Q: What does DFT (r2SCAN) give for an O atom (bonded to 2 Ga and 1 Zn; 2.85 Å from the defect) at an O vacancy holding one H (charge +1; as H on metal; the missing O was bonded to 2 Ga and 1 Zn; nearest metals Ga at 1.8 Å, Zn at 2.1 Å, Ga at 2.3 Å, Zn at 2.9 Å and In at 3.2 Å) in amorphous InGaZnO_x (In/Ga/Zn molar ratio 2/1/2) (remark: such values missed their lab check; a learned potential made the glass)?
A: The oxygen-17 quadrupolar coupling C_Q is 5.63 MHz and the quadrupolar asymmetry is 0.32.

Q: What does LAK on r2SCAN geometries give for a Ga atom (bonded to 4 O; 2.43 Å from the defect) at interstitial H (charge -1; as a hydroxyl; nearest metals Ga at 2.4 Å, Zn at 2.5 Å, Ga at 2.8 Å, Ga at 2.9 Å and In at 3.0 Å) in amorphous InGaZnO_x (In/Ga/Zn molar ratio 4/2/3) (remark: such values missed their lab check; a learned potential made the glass; it may ionize in a larger cell; metals trap two of the electrons, and in HSE06 such forms are almost never as stable as charge +1; includes a lasting rearrangement of the glass)?
A: The C_Q (e²qQ/h) of ⁷¹Ga is 9.5 MHz.

Q: What does RPBE give for the Mo (bcc)/Rh (fcc) heterojunction with (110)/(111) interface planes (listed from the bottom up, matched at 9:11 surface cells, strained by up to 2.2%, each crystal's close-packed rows turned from the last one's by 5°) (remark: the same calculation in r2SCAN missed its lab check; an idealized interface)?
A: The Mo/Rh work of adhesion, Mo lower and Rh upper is 4.33 J/m2.

Task: estimate the DFT (r2SCAN) result for an additional lead atom in the amorphous SiO$_2$ matrix (charge +2, Fermi level at mid-gap, mean over cells' lowest sites) (remark: not checked against measurements; a learned potential made the glass).
Answer: formation energy in the Pb-rich limit (bulk Pb reference) 2.19 eV and incorporation energy relative to an isolated Pb atom -0.62 eV

Task: estimate the rev-vdW-DF2 result for the decomposition of chemisorbed or physisorbed CH$_3$OH to surface-bound CH$_2$OH and H on Al/Co-terminated CoAl(110) (remark: this method missed its lab check).
Answer: transition-state energy relative to the adsorbed reactant 0.62 eV and transition-state energy referenced to the vapor-phase reactant 0.01 eV

Q: What does r2SCAN+rVV10 give for the etch step HCl(g) → Cl (on 1 Al) + H (on 1 O) (HCl splitting its H-Cl bond, starting over Al and O) on adsorbate-free α-Al$_2$O$_3$(0001) (1.37 nm² cell) (remark: not checked against measurements)?
A: The reaction energy ΔE$_r$ from the isolated reactants to the product is -2.25 eV.

Q: What does HSE06 on r2SCAN geometries give for an In atom (neighbours O at 2.05, 2.09 and 2.14 Å; nearest metal Zn at 3.14 Å; 1.86 Å from the defect) with the most spin in its sphere at an O vacancy holding one H (charge 0; as H on metal; the missing O was bonded to 1 In and 2 Ga; nearest metals In at 1.9 Å, Zn at 2.0 Å, In at 2.4 Å, In at 2.5 Å and Ga at 3.4 Å) in amorphous InGaZnO_x (In/Ga/Zn molar ratio 4/1/1) (remark: not checked against measurements; a learned potential made the glass; the structure isn't a minimum in HSE06; this method's Ga and In couplings were 30 to 70% too small in two measured radicals; the isotropic part lacks core polarization; this form is never the stable one in HSE06)?
A: The Fermi contact term for ¹¹⁵In is 3703 MHz, the ¹¹⁵In HFCC (smallest-magnitude principal component) is 3598 MHz, the ¹¹⁵In HFCC (intermediate-magnitude principal component) is 3606 MHz and the ¹¹⁵In hyperfine interaction along the principal axis of strongest coupling is 3906 MHz.

Task: estimate the hybrid DFT (HSE06) result for regular bond between two silicon atoms near the Si(001)/Si$_4$O$_5$N$_2$ interface (0.1 Å into the amorphous Si4O5N2 from interface 2, at a site bonded to 1 N + 3 Si) (remark: one site in one model).
Answer: net spin magnetic moment in charge state 0 0.00 μ_B and closest Si–Si distance across the vacancy at charge 0 2.27 Å

Q: What does r2SCAN+rVV10//rev-vdW-DF2 give for *CH$_2$CHO + *O → *CH$_2$CO + *OH on Ru(0001) (remark: the same calculation in rev-vdW-DF2 missed its lab check)?
A: The E$_{TS}$ − E$_{IS}$, with the reactants adsorbed separately as the initial state is 1.47 eV.

Task: estimate the DFT (r2SCAN) result for a hydrogen–zinc defect pair (H$_\text{i}$–Zn$_\text{Ga}$) in GaN (charge 0, C3v symmetry, atom: the defect's H, with 1 N and 1 Zn as neighbours).
Answer: on-site force constant along the stiffest axis (all other atoms fixed) 43.1 eV/Å², on-site IFC (intermediate axis, other atoms fixed) 1.57 eV/Å², lowest eigenvalue of the single-atom Hessian (all other atoms frozen) 1.56 eV/Å² and harmonic zero-point energy difference (H minus D) 83 meV

Q: What does ωB97M-V//r2SCAN+rVV10 give for the reaction Hf* + 4 F* + SiI4(g) → HfF3I(g) + SiFI3(g) at the added Hf atom (originally bonded to 6 F) on HfF4(100) with one added HfF4 unit (1.52 nm² cell) (remark: r2SCAN+rVV10 missed its lab check on which materials etch)?
A: The total reaction energy per atom removed is 1.91 eV.

Q: What does r2SCAN+rVV10 give for lone gold atom on a free-standing one-layer 1H-MoTe$_2$ membrane with one missing Te atom in the top face (remark: this method missed its lab check)?
A: The depth of the deepest binding site below the free-atom energy (positive if bound) is 3.94 eV, the transition-state energy relative to the isolated atom, for passage through the sheet is -0.54 eV, the lowest-energy-site energy with respect to bulk gold is -0.12 eV, the formation energy of the pass-through transition state, referenced to bulk Au is 3.28 eV, the most favourable site energy, adatom on the perfect sheet taken as zero is -2.55 eV and the saddle-point energy for permeation through the sheet, relative to an adatom on the pristine sheet is 0.86 eV.

Task: estimate the DFT (r2SCAN) result for a rhenium-on-gallium substitution (Re$_\text{Ga}$) in InGaZnO$_4$ (#10) (with its cations ordered, in its lowest form at each charge) (remark: not checked against measurements).
Answer: minimum principal component of the elastic dipole tensor, charge state +4, Fermi level at the valence band maximum (positive for expansion) 14.5 eV, elastic dipole tensor, middle principal component, q = +4, E$_F$ at VBM, positive if the defect expands the lattice 21.0 eV and largest principal elastic dipole component, q = +4, Fermi level referenced to and set at the VBM (positive sign for lattice dilation) 34.5 eV

Task: estimate the r2SCAN + one-dimensional multiphonon theory with HSE06 coupling result for a substitutional silver dopant (Ag$_\text{Ge}$) in Ge (net spin 1 μB at charge 0 and 2 μB at charge -1) (remark: the spin is unsure; the carrier changes its orbital on the way; depends on the cell's size; from an extrapolated curve; other routes probably dominate; such values missed their lab check badly, and real capture can be far faster).
Answer: σ$_p$ (direct multiphonon, 300 K, q = -1) 4e-16 cm²

Q: What does B3LYP-D4/C-PCM give for the third transition state in the aqueous cleavage of the Si-N bond of Si(NH2)3-NHSiH3 (a cluster model of silicon nitride) by water (3 further explicit waters, in pure water, associative path; at this point: H transfer)?
A: The Si–N distance to the leaving group is 2.053 Å and the unsigned wavenumber of the imaginary mode is 638 cm^-1.

Task: estimate the HSE06+rVV10 on r2SCAN+rVV10 geometries result for lone W atom on a substrate-free pristine 1H-WSe$_2$ single layer (remark: not checked against measurements; assumes that the spin changes freely; a lower state that displaces an atom of the sheet isn't counted).
Answer: energy barrier for passing through the monolayer from its lowest-energy site 2.52 eV